DFT results

| Crystal | Space group | Case | Functional | Remark | Result |
|---|---|---|---|---|---|
| Al3CoRu2 | Cmmm, No. 65 | - | DFT-LDA | doubtful | density of states within about 0.4 eV of the Fermi level 0.658 states/eV per atom |
| Ti2ZrC3 | P-3m1, No. 164 | point defect B_C (next to 3 Ti and 3 Zr), 1-in-12 replacement | SCAN | doubtful: it includes the strain energy of another functional's geometry | substitution energy 1.35 eV |
| GdLiSe2 | R-3m, No. 166 | point defect Zr_Gd, 1-in-7 replacement | GGA-PBEsol | - | substitution energy 1.62 eV |
| Pd4SiGe3 | Pm, No. 6 | - | PET-OMAD-S (machine-learned potential) | - | transverse speed of sound in a polycrystal 2.347 km/s; elastic Debye temperature 314.8 K |